## MnFeCo3Ni3 (space group C2/m)
PBEsol results
calculated VBM–CBM gap: 0.00 eV